DFT results

Formula & Symmetry & Case & Theory & Remark & Result & experiment \\
\hline
Sn5CdTeSe5 & Cm, no. 8 & - & BEEF-vdW & - & m_e* 0.20 m₀ & - \\
CaIn2Ge2 & P-3m1 & Na substituting for Ca, 1 in 6 & r2SCAN+SOC & doubtful: the k-mesh, or the interpolation on it, may be too coarse & electronic density of states near the Fermi level (within about 0.4 eV) 0.147 states/eV per atom & - \\
Ba2AgZn3Sn4 & P-4m2 & neutral Sn vacancy (site 3 of 3), 30-atom cell, from the pure elements & GAM & doubtful: it includes the strain energy of another functional's geometry & defect formation energy 0.50 eV & - \\
HfPt2S6 & R-3, no. 148 & 2D form, 1 layer & PET-OMAD-S+D3(BJ) (machine-learned potential) & - & ΔE_f -0.69 eV/atom & - \\
Zr2AgIn & P4/mmm & (110) surface, 6.6 Å film & r2SCAN & - & average nearest-neighbor distance 2.984 angstrom; distance between the top and bottom atomic planes of the slab 4.779 angstrom; smallest interatomic separation 2.944 angstrom & - \\
BaSr2Ag6 & P6/mmm, no. 191 & Li substitutional on Ag, 1 in 18 & PBEsol & - & electronic density of states near the Fermi level (within about 0.4 eV) 0.420 states/eV per atom & - \\
PtAgBi2 & P-3m1, no. 164 & (10-10) face, 3.8 Å film & HSE06 & doubtful & vacuum work function 4.46 eV & - \\
Ir5RhPt2Al8 & Fmmm & - & r2SCAN & - & V/N 13.7 Å³ per atom & - \\
CoNiCu2 & R-3m, no. 166 & (11-20) face, 3.7 Å film & HISS & - & theoretical electronic band gap 0.00 eV & - \\
Ni & - & (110) face, 7.3 Å film & WC & - & vacuum work function 4.57 eV & work function 5.04 eV (fcc, single crystal, (110) face, photoemission) \\
Y2V2O7 & C2/m & Cl substituting for O (site 3 of 3), 1 in 21 & r2SCAN & - & net magnetic moment of the simulation cell (spin only) 7 Bohr magnetons; maximum local spin moment 1.278 Bohr magnetons & - \\
Nb2Co3Cu & Ama2, no. 40 & (110) face, 8.5 Å film & MACE-MPA-0 (machine-learned potential) & - & surface energy γ 2.38 J m⁻² & - \\
CdNiC2O6 & R-3, no. 148 & Pt substitutional on Ni, 1 in 7 & r2SCAN & - & net magnetic moment of the simulation cell (spin only) 12 Bohr magnetons; maximum local spin moment 1.713 Bohr magnetons & - \\
NaZnP & P63/mmc, no. 194 & Al substitutional on Zn, 1 in 8 & HSE06 & - & theoretical energy of the lowest unoccupied state relative to the highest occupied state 0.000 eV & - \\
La6RhSn2 & P-62m & - & PBEsol & - & incompressibility 52 GPa & - \\
TiPtS2Se2 & Pm, no. 6 & neutral Pt on the Se site (next to 1 Pt and 2 Ti), 24-atom cell, from the pure elements & HSE06 & doubtful: it includes the strain energy of another functional's geometry & defect formation energy 1.30 eV & - \\
UPt & Cmcm & - & BEEF-vdW & doubtful: this method may have relaxed the cell to another structure than the given one & maximum local spin moment 1.222 Bohr magnetons & - \\
LiNbOsSn & F-43m, no. 216 & (110) face, 13.4 Å film & r2SCAN & - & vacuum work function 3.90 eV & - \\
TaW2Mo4 & I4mm, no. 107 & (110) face, 6.7 Å film & HSE06 & - & electronic density of states near the Fermi level (within about 0.2 eV) 0.772 states/eV per atom & - \\
Ca2CuAgCoO2S2 & I-4m2, no. 119 & - & HSE06 & - & theoretical electronic band gap 0.00 eV & - \\
La4Ni3Pb4 & R3, no. 146 & K substitutional on La (7-fold site), 1 in 12 & PBEsol & - & electronic density of states near the Fermi level (within about 0.4 eV) 0.734 states/eV per atom & - \\
MgYCuP2 & P3m1, no. 156 & (11-20) face, 12.0 Å film & PBEsol & - & theoretical lowest direct band-gap energy E_dir 1.008 eV & - \\
Pd9CuSn2 & P4/mmm & - & r2SCAN & - & electronic density of states near the Fermi level (within about 0.4 eV) 0.738 states/eV per atom & - \\
Fe5PtPd4 & P4/mmm, no. 123 & - & PBEsol & - & softest optical mode frequency at q = 0 (negative if unstable) 51.95 1/cm & - \\
TaAsTe & Immm, no. 71 & (001) face, 12.9 Å film & r2SCAN & - & theoretical electronic band gap 0.00 eV & - \\
La6Bi2AsTe3 & P-1, no. 2 & neutral Te vacancy (site 2 of 2), 36-atom cell & HSE06 & - & electronic density of states near the Fermi level (within about 0.4 eV) 0.385 states/eV per atom & - \\
pyrite-type SnN2 & - & (001) face, 10.2 Å film & PBEsol & - & E_vac − E_VBM 4.08 eV & - \\
Y3NpSb4 & Pm-3m, no. 221 & - & PBEsol+SOC & - & net spin moment 0.44 μ_B/atom & - \\
Li3TaSSe3 & R3m, no. 160 & neutral S vacancy, 32-atom cell, from the pure elements & HSE06 & doubtful: it includes the strain energy of another functional's geometry & defect formation energy 4.16 eV & - \\
RuCo3Ge3Si & R3, no. 146 & neutral Ge vacancy, 32-atom cell & r2SCAN+rVV10 & - & electronic density of states near the Fermi level (within about 0.4 eV) 0.316 states/eV per atom; spin polarization near the Fermi level -10.07 %; net magnetic moment of the simulation cell (spin only) 9.938 Bohr magnetons; maximum local spin moment 1.344 Bohr magnetons & - \\
W4Cr5 & I4/mmm, no. 139 & - & MACE-MPA-0 (machine-learned potential) & - & shear modulus (VRH average) 115.7 GPa; modulus of elasticity (Hill average) 307.1 GPa; stiffness matrix element C11 471.4 GPa; stiffness matrix element C12 194.2 GPa; stiffness matrix element C13 209.0 GPa; stiffness matrix element C33 497.2 GPa & - \\
Pd2NiAu3Sn6 & C2/m, no. 12 & - & SOGGA & - & electronic density of states near the Fermi level (within about 0.4 eV) 0.405 states/eV per atom & - \\